## monolayer PtTeSe stacked on monolayer MoSeS
HSE06 with r2SCAN's spin-orbit shift results
calculated band gap E<sub>g</sub> of the bottom layer: 1.938 eV
calculated band gap E<sub>g</sub> of the top layer: 1.131 eV